{"formula": "low-density amorphous InGaZnO₄ (5.24 g/cm³)", "case": "In atom (with a share of the trapped electrons; neighbours O at 2.06 and 2.15 Å; H at 1.89 Å; nearest metal In at 2.76 Å; 1.55 Å from the defect) at an O vacancy holding one H (charge -1; as H on metal; the missing O was bonded to 2 In and 2 Zn; nearest metals In at 1.5 Å, In at 2.1 Å, Zn at 2.5 Å, Zn at 2.6 Å and Ga at 3.9 Å)", "xc": "HSE06 on r²SCAN geometries", "remark": "such values missed their lab check, which had only other elements; a learned potential made the glass; metals trap two of the electrons, and in HSE06 such forms are almost never as stable as charge +1", "C_Q (e²qQ/h) of ¹¹⁵In [MHz]": -327, "η (EFG)": 0.26}